Computed values

Ba1 Mn1 O4 Sr1 (space group I4mm, tetragonal); r2SCAN meta-GGA; lattice constant a: 3.855 Å; lattice constant c: 12.92 Å
AmP (space group Fm-3m); DFT (PBEsol); lattice constant a: 5.632 Å [expt.: a = 5.711 Å (NaCl type)]
Co5 Mn2 Ni1 (space group Cmmm, orthorhombic), zinc incorporated on the manganese sublattice (ZnMn), on 1 of 8 sublattice sites; DFT (PBEsol) (remark: doubtful); lattice constant a: 6.935 Å; lattice constant b: 6.931 Å; lattice constant c: 3.462 Å; mean distance from the doped site to its 12 nearest neighbours: 2.484 Å; change in volume per atom: 1.636 %
famatinite Cu3SbS4, tin incorporated on the sulfur sublattice (SnS), Sn doping level: 25%; DFT (PBEsol); lattice constant a: 5.339 Å; lattice constant c: 11.53 Å; mean distance from the doped site to its 4 nearest neighbours: 2.657 Å; change in volume per atom: 7.608 %
Ga1 Ir6 Ru1 (space group P4/mmm, tetragonal); DFT (PBEsol); lattice constant a: 3.818 Å; lattice constant c: 7.660 Å
Br2 Te10 Ti15 (space group Cm, monoclinic), two solute atoms near each other; r2SCAN meta-GGA; lattice constant a: 14.31 Å; lattice constant b: 11.13 Å; lattice constant c: 10.05 Å; shortest distance between the two Br atoms: 3.656 Å
Ge1 Si2 Sn1 (space group Pmm2, orthorhombic), bismuth incorporated on the tin sublattice (BiSn) (next to 2 Ge and 2 Sn), on 1 of 8 sublattice sites; r2SCAN meta-GGA; lattice constant a: 4.053 Å; lattice constant b: 4.094 Å; lattice constant c: 11.67 Å; mean distance from the doped site to its 4 nearest neighbours: 2.793 Å; change in volume per atom: 0.725 %
C7 Mo5 W2 (space group P-6m2, hexagonal), tantalum incorporated on the molybdenum sublattice (TaMo) (site 1 of 3), Ta doping level: 6.67%; r2SCAN meta-GGA; lattice constant a: 2.916 Å; lattice constant c: 19.79 Å; mean distance from the doped site to its 6 nearest neighbours: 2.229 Å; change in volume per atom: 0.489 %